First-principles data

Rh₂Mg₂Sn [P3̄m1, no. 164]
functional: PET-OMAD-S (machine-learned potential)
minimum optical phonon frequency ω_min at the Γ point (imaginary modes negative): 105.6 1/cm

Nb₄Mn₂Ir₄NiPtAl₄ [I4̄2m, no. 121]
functional: MACE-MPA-0 (machine-learned potential)
minimum optical phonon frequency ω_min at the Γ point (imaginary modes negative): 38.87 1/cm

Ag₈Sn₃ [C2/m, no. 12]
functional: DFT-PBEsol
minimum optical phonon frequency ω_min at the Γ point (imaginary modes negative): 44.87 1/cm

Mg₈Pt₄Pd₂ZnAu [P2/m, no. 10]
functional: PET-MAD-S 1.6 (machine-learned potential)
minimum optical phonon frequency ω_min at the Γ point (imaginary modes negative): 55.10 1/cm

Cu₆MoO₈ [Pm3̄, no. 200]
functional: SevenNet-0 (machine-learned potential)
minimum optical phonon frequency ω_min at the Γ point (imaginary modes negative): 80.11 1/cm

AlGaS₂Se [Cm, no. 8]
functional: PET-OMat-S (machine-learned potential)
minimum optical phonon frequency ω_min at the Γ point (imaginary modes negative): 57.31 1/cm

CS2 [P42/mnm]
functional: PET-MAD-S 1.6+D3(BJ) (machine-learned potential)
remark: doubtful: it relaxed to a cell whose proportions differ from the given one's by over 8%
minimum optical phonon frequency ω_min at the Γ point (imaginary modes negative): 55.54 1/cm

Co₂Pd₃Ni₃ [Pmmm, no. 47]
functional: SevenNet-l3i5 (machine-learned potential)
minimum optical phonon frequency ω_min at the Γ point (imaginary modes negative): 98.72 1/cm

PdIrNi₂Ge₂ [P6̄m2, no. 187]
functional: PET-OMat-S (machine-learned potential)
minimum optical phonon frequency ω_min at the Γ point (imaginary modes negative): 34.44 1/cm

Pt₂CuAl₄ [C2/m, no. 12]
functional: PET-OMat-S (machine-learned potential)
minimum optical phonon frequency ω_min at the Γ point (imaginary modes negative): 68.46 1/cm

Ir₅Al [P4/mmm, no. 123]
functional: DFT (LDA)
minimum optical phonon frequency ω_min at the Γ point (imaginary modes negative): 73.36 1/cm

TaCoRu [P6₃/mmc, no. 194]
functional: MACE-MPA-0 (machine-learned potential)
minimum optical phonon frequency ω_min at the Γ point (imaginary modes negative): 86.17 1/cm

AuAgO₂ [R3̄m, no. 166]
functional: DFT (LDA)
minimum optical phonon frequency ω_min at the Γ point (imaginary modes negative): 79.26 1/cm

HgZnSSe [R3m], +1.5% biaxial strain in the (0001) plane
functional: Stillinger-Weber (force field)
minimum optical phonon frequency ω_min at the Γ point (imaginary modes negative): 74.86 1/cm

W7Ni [Im-3m]
functional: EAM (force field)
minimum optical phonon frequency ω_min at the Γ point (imaginary modes negative): 108.2 1/cm

CrFe5Zn2 [I4/mmm]
functional: rVV10
remark: doubtful
minimum optical phonon frequency ω_min at the Γ point (imaginary modes negative): 141.9 1/cm

C₇Br₉N [Fdd2, no. 43]
functional: PET-OMAD-S+D3(BJ) (machine-learned potential)
minimum optical phonon frequency ω_min at the Γ point (imaginary modes negative): 13.77 1/cm

Mn3FePt4 [P4/mmm]
functional: PET-OMat-S (machine-learned potential)
remark: not the ground state
minimum optical phonon frequency ω_min at the Γ point (imaginary modes negative): 49.93 1/cm

Ba₂RuMgN [P4/mmm, no. 123]
functional: SevenNet-0 (machine-learned potential)
minimum optical phonon frequency ω_min at the Γ point (imaginary modes negative): -33.65 1/cm

ordered PbGe₂Se₀.₅Te₂.₅ [C2/m, no. 12]
functional: SevenNet-0 (machine-learned potential)
minimum optical phonon frequency ω_min at the Γ point (imaginary modes negative): -53.21 1/cm

C₃GeSi₁₀ [R3m, no. 160]
functional: SevenNet-l3i5 (machine-learned potential)
minimum optical phonon frequency ω_min at the Γ point (imaginary modes negative): 56.58 1/cm

BaTl₂Se₂O₈ [R3̄m, no. 166]
functional: DFT-PBEsol
minimum optical phonon frequency ω_min at the Γ point (imaginary modes negative): -38.78 1/cm
one-third of the trace of the high-frequency dielectric tensor: 3.838
n∞ (orientational average): 1.959
linear birefringence (e-ray index minus o-ray index): 0.024

CH₂ClI [Pna2₁, no. 33]
functional: r2SCAN+D3(BJ)
minimum optical phonon frequency ω_min at the Γ point (imaginary modes negative): 12.94 1/cm

Au₃TaS₃Te [R3m, no. 160]
functional: DFT-PBEsol
minimum optical phonon frequency ω_min at the Γ point (imaginary modes negative): 31.03 1/cm